{"formula": "ZrRuRh2", "sg": "P4/mmm", "xc": "DFT (r2SCAN)", "density of states within about 0.4 eV of the Fermi level [states/eV per atom]": 0.937}
{"formula": "ZrV2Ru3 (110)", "sg": "P4/mmm", "case": "8.4 Å slab", "xc": "DFT (r2SCAN)", "work function [eV]": 4.39}
{"formula": "CrAl12", "case": "(001) film, about 8 Å thick, with Ga for the outermost Al", "xc": "hybrid DFT (HSE06)", "remark": "doubtful", "density of states within about 0.2 eV of the Fermi level [states/eV per atom]": 0.334, "largest spin moment on one atom [μB]": 3.065}
{"formula": "Ti5VIr6 (001)", "sg": "Immm", "case": "18.2 Å slab", "xc": "DFT-PBEsol", "surface energy [J/m²]": 2.82}
{"formula": "KMgSbCl6", "sg": "P312", "xc": "DFT (r2SCAN)", "remark": "doubtful", "hole mass (harmonic mean over directions) [m_e]": 8.021}
{"formula": "TiVGe (001)", "sg": "Pnma", "case": "8.0 Å slab", "xc": "DFT-PBEsol", "surface energy [J/m²]": 2.58}
{"formula": "SnGeSi4", "sg": "Pm", "case": "substitutional Ga impurity at the Si site (Ga_Si) (site 4 of 8), 1 out of 16", "xc": "hybrid DFT (HSE06)", "remark": "doubtful: it includes the strain energy of another functional's geometry", "substitution energy [eV]": 0.04}
{"formula": "Cu4Zn2Sn2Se3STe4", "sg": "Cm", "xc": "hybrid DFT (HSE06)", "computed band gap [eV]": 0.29}
{"formula": "Sc4PtCu2Al", "sg": "R-3m", "xc": "DFT (LDA)", "density of states within about 0.2 eV of the Fermi level [states/eV per atom]": 0.760}
{"formula": "CaMnIn5", "sg": "P4/mmm", "case": "neutral In vacancy defect (v_In) (11-fold site), 28-atom cell, chemical potentials of the pure elements", "xc": "DFT (LDA)", "remark": "doubtful: it includes the strain energy of another functional's geometry", "formation energy [eV]": 1.78}
{"formula": "Ru7Ir3", "sg": "P-6m2", "case": "Cu substituting for Ru (site 1 of 4), 14.3% Cu", "xc": "DFT-PBEsol", "density of states within about 0.4 eV of the Fermi level [states/eV per atom]": 0.902}
{"formula": "NaAgAl2Se4", "sg": "I-4", "xc": "DFT (LDA)", "hole mass (harmonic mean over directions) [m_e]": 1.311, "shear modulus (Hill average) [GPa]": 10.92, "Young's modulus (Hill average) [GPa]": 30.58, "highest zone-centre vibration of the computed cell [cm⁻¹]": 379.7, "Poisson's ratio (Hill average)": 0.401, "longitudinal speed of sound in a polycrystal [km/s]": 3.929}